First-principles data

Within DFT (r2SCAN), BaCuGaNa$_2$Si$_3$ in Pmn2$_1$, No. 31 is found to have a modulus of rigidity of 24 GPa and a modulus of elasticity in tension of 59 GPa.
Within hybrid DFT (HSE06), aluminium arsenide in P6$_3$, No. 173 is found to have a computed lowest direct bandgap of 2.61 eV. In experiments on AlAs (zincblende, F-43m), the smallest direct gap is 3.14 eV (300 K, transmission).
dinickel germanide in P4/nmm, No. 129 was studied in DFT (r2SCAN), where its magnetic moment per atom equals 0.00 μB/atom.
Within DFT (r2SCAN), a H$_{i}$ center in WC-type osmium monoboride is found to have a H binding energy (one added atom) of -1.39 eV, a change in cell volume induced by one extra hydrogen atom of 3.0 Å3 and a change in total cell magnetisation on addition of one hydrogen atom of 0.00 μB.